Computed values

r²SCAN predicts that an O atom (bonded to 2 In, 1 Ga and 1 Zn; 3.36 Å from the defect) at an O vacancy holding one H (charge -1; as H on metal; the missing O was bonded to 3 In and 1 Ga; nearest metals Ga at 2.0 Å, Ga at 2.2 Å, In at 2.3 Å, In at 2.3 Å and In at 2.9 Å) in am-InGaZnO4 (remark: not checked against measurements; a learned potential made the glass; metals trap two of the electrons, and in HSE06 such forms are almost never as stable as charge +1; includes a lasting rearrangement of the glass; without the cell's charged background, about 0.2 eV higher per unit of positive charge; with the core hole its sign may differ) has an initial-state chemical shift of the O 1s binding energy from its mean in the defect-free film of 0.58 eV and an O 1s BE shift (initial state only, same atom, defective minus pristine) of -0.17 eV. r²SCAN predicts that an O atom (bonded to 2 Ga and 1 Zn; 3.09 Å from the defect) at an O vacancy (charge 0; the missing O was bonded to 3 Ga; nearest metals Ga at 1.4 Å, Ga at 1.6 Å, Ga at 3.3 Å, Zn at 3.3 Å and Zn at 3.3 Å) in amorphous multicomponent oxide with In, Ga and Zn cations in a mole ratio of 1:3:2 (remark: not checked against measurements; a learned potential made the glass; with the core hole its sign may differ) has an initial-state chemical shift of the O 1s binding energy from its mean in the defect-free film of 0.35 eV and an O 1s BE shift (initial state only, same atom, defective minus pristine) of -0.30 eV. r²SCAN predicts that an O atom (bonded to 1 In and 3 Zn; 3.73 Å from the defect) at interstitial H (charge +1; as a hydroxyl; nearest metals In at 2.5 Å, Zn at 2.5 Å, Zn at 2.5 Å, Zn at 2.7 Å and In at 2.8 Å) in amorphous multicomponent oxide with In, Ga and Zn cations in a mole ratio of 1:1:4 (remark: not checked against measurements; a learned potential made the glass; includes a lasting rearrangement of the glass; without the cell's charged background, about 0.2 eV higher per unit of positive charge; with the core hole its sign may differ) has an initial-state chemical shift of the O 1s binding energy from its mean in the defect-free film of 0.13 eV and an O 1s BE shift (initial state only, same atom, defective minus pristine) of 0.07 eV. r²SCAN predicts that an O atom (bonded to 3 In and 1 Zn; 2.50 Å from the defect) at interstitial H (charge +1; as a hydroxyl; nearest metals Zn at 2.5 Å, In at 2.5 Å, Zn at 2.7 Å, In at 2.8 Å and Ga at 3.5 Å) in amorphous multicomponent oxide with In, Ga and Zn cations in a mole ratio of 3:1:2 (remark: not checked against measurements; a learned potential made the glass; includes a lasting rearrangement of the glass; without the cell's charged background, about 0.2 eV higher per unit of positive charge; with the core hole its sign may differ) has an initial-state chemical shift of the O 1s binding energy from its mean in the defect-free film of -0.32 eV and an O 1s BE shift (initial state only, same atom, defective minus pristine) of 0.22 eV.